DFT results

## nickel monosilicide (Pnma), Cᵢ diffusion
PBEsol on rescaled r2SCAN geometries results
remark: not checked against measurements; one hop wasn't confirmed by a DFT saddle, so a barrier may be higher; reaching this path from the most stable site may cost more
activation barrier for 3D migration neglecting zero-point vibrational energy: 0.93 eV
ZPE-corrected 3D migration barrier (ZPE from r2SCAN): 0.90 eV

## titanium monocarbide (Fm3̄m), Oᵢ diffusion, at rest O takes a site of C and pushes that atom out
r2SCAN meta-GGA results
remark: not checked against measurements; a lower path may have been missed
activation barrier for 3D migration neglecting zero-point vibrational energy: 4.30 eV
zero-point-corrected energy barrier to three-dimensional migration: 4.29 eV

## OsAl (Pm3̄m), Iᵢ diffusion, at rest I takes a site of Al and pushes that atom out
r2SCAN+rVV10 on rescaled r2SCAN geometries results
remark: not checked against measurements; the lowest interstitial has a host atom off its site, which may take a high barrier to reach; the small cell strains the interstitial, raising its energy; the small cell strains the saddle, raising its energy; reaching this path from the most stable site may cost more
activation barrier for 3D migration neglecting zero-point vibrational energy: 1.24 eV
ZPE-corrected 3D migration barrier (ZPE from r2SCAN): 1.24 eV

## Ta2N (P-31m), S migration by the interstitial mechanism, at rest S takes a site of N and pushes that atom out
r2SCAN meta-GGA results
remark: not checked against measurements; the lowest interstitial has a host atom off its site, which may take a high barrier to reach; in the undisturbed crystal it would dissolve less, bind to vacancies more strongly and perhaps move faster; reaching this path from the most stable site may cost more
activation barrier for 3D migration neglecting zero-point vibrational energy: 3.11 eV
zero-point-corrected energy barrier to three-dimensional migration: 3.09 eV

## scandium trialuminide (Pm3̄m), Brᵢ diffusion, at rest Br takes a site of Al and pushes that atom out
PBEsol on rescaled r2SCAN geometries results
remark: not checked against measurements; the small cell strains the saddle, raising its energy
activation barrier for 3D migration neglecting zero-point vibrational energy: 1.13 eV
ZPE-corrected 3D migration barrier (ZPE from r2SCAN): 1.14 eV

## rhenium (P6₃/mmc), Oᵢ diffusion
r2SCAN meta-GGA results
remark: this method missed its lab check on diffusivities; reaching this path from the most stable site may cost more
activation barrier for 3D migration neglecting zero-point vibrational energy: 1.53 eV
zero-point-corrected energy barrier to three-dimensional migration: 1.48 eV

## cobalt disilicide (Fm3̄m), Arᵢ diffusion, at rest Ar takes a site of Co and pushes that atom out
PBEsol on rescaled r2SCAN geometries results
remark: not checked against measurements; the small cell strains the saddle, raising its energy; an unconverged hop may be higher; a lower path may have been missed
activation barrier for 3D migration neglecting zero-point vibrational energy: 2.86 eV
ZPE-corrected 3D migration barrier (ZPE from r2SCAN): 2.85 eV